Simulation summary

amorphous In-Ga oxide (In:Ga = 1:2), O atom (of those within 4 Å) whose 1s level changes most at an O vacancy (charge 0)
functional: r2SCAN with a full core hole
remark: such values missed their lab check; a learned potential made the glass; some sites may ionize in a larger cell; some sites include a lasting rearrangement of the glass
shift of the centroid of the O K-edge absorption (relative to the same atom without the defect, mean over the 3 sites where it's bonded to 2 In and 2 Ga): -0.25 eV
shift of the centroid of the O K-edge absorption (relative to the same atom without the defect, mean over the 14 sites where it's bonded to 1 In and 2 Ga): -0.06 eV

a-In-Zn-O (cation ratio In:Zn = 1:3), hydroxyl's O at interstitial H (charge +1)
functional: r2SCAN with half a core hole
remark: such values missed their lab check; a learned potential made the glass; some sites include a lasting rearrangement of the glass
shift of the centroid of the O K-edge absorption (relative to the same atom without the defect, mean over 31 sites): 1.40 eV
shift of the centroid of the O K-edge absorption (relative to the same atom without the defect, lowest of 31 sites): 0.96 eV
shift of the centroid of the O K-edge absorption (relative to the same atom without the defect, highest of 31 sites): 1.75 eV
scatter (1σ) of the shift of the centroid of the O K-edge absorption (over 31 sites): 0.25 eV
shift of the centroid of the O K-edge absorption (relative to the same atom without the defect, mean over the 6 sites where it's bonded to 2 In and 1 Zn): 1.49 eV
shift of the centroid of the O K-edge absorption (relative to the same atom without the defect, mean over the 4 sites where it's bonded to 1 In and 1 Zn): 1.50 eV

a-InGaZnO₄ (cooling rate 3 K/ps), hydroxyl's O at interstitial H (charge +1)
functional: r2SCAN with a full core hole
remark: such values missed their lab check; a learned potential made the glass; some sites include a lasting rearrangement of the glass
shift of the centroid of the O K-edge absorption (relative to the same atom without the defect, mean over 33 sites): 0.94 eV
shift of the centroid of the O K-edge absorption (relative to the same atom without the defect, lowest of 33 sites): 0.45 eV
shift of the centroid of the O K-edge absorption (relative to the same atom without the defect, highest of 33 sites): 1.32 eV
scatter (1σ) of the shift of the centroid of the O K-edge absorption (over 33 sites): 0.24 eV
shift of the centroid of the O K-edge absorption (relative to the same atom without the defect, mean over the 3 sites where it's bonded to 2 In): 0.99 eV
shift of the centroid of the O K-edge absorption (relative to the same atom without the defect, mean over the 5 sites where it's bonded to 2 In and 1 Zn): 0.83 eV